Computed values

We ran r2SCAN+DMFT at 600 K with a fixed double counting on intermetallic ErFe₆Ga₆ (No. 71) (remark: 4f levels left out) and found that its visible light transmittance of a 10 nm metal film (DMFT) is 23 %, its E_g from paramagnetic DMFT optics is 0.0 eV, its DMFT optical spectral weight below 0.5 eV relative to band theory is 66 %, its α(5000 nm) from DMFT is 25.5 per μm, its reflectivity at 5000 nm (DMFT) is 81 % and its solar absorptance α_s of a planar surface (DMFT) is 42.1 %.